compound & space group & system & theory & work function φ [eV] \\
\hline
Ta2W3 & P4/mmm & (001) surface, 8.0 Å film & optB88-vdW & 4.24 \\
W-Mo-Ir-Ag compound WMoIrAg & - & (001) thin film, about 10 Å thick (on the ordered crystal's own axes), with Ru for the outermost Mo & DFT (r2SCAN) & 4.74 \\
La-Zr-Cu compound LaZrCu & Cmcm & (001)-oriented surface, 9.9 Å film & DFT (PBEsol) & 3.45 \\
hafnium tantalum titanium selenide HfTaTi₂Se₈ & Cm & two-dimensional crystal, 2 layers & rVV10 & 5.24 \\